Computed values

Compound	Case	Theory	Remark	Result
aqueous conversion of [NiCl3(H2O)3] (octahedral, doublet) to [NiCl3(H2O)2] (square pyramidal, doublet)	mass-balanced with liquid-phase water	PBE0-D3(BJ)/SMD//B3LYP-D4 with no outer waters	not checked against measurements; spin-contaminated	standard free energy change ΔG° at 25 °C 13.1 kJ/mol
outward N diffusion at IrAl(110) (Al/Ir termination)	N areal density 2.0 nm⁻², from the energetically preferred site 2.15–4.3 Å below the surface to that in the top 2.15 Å	r2SCAN+rVV10 on rescaled rev-vdW-DF2 geometries	not checked against measurements; a whole plane shifted sideways, so it may depend on the slab's size	effective barrier for the overall process, ZPE not included 0.30 eV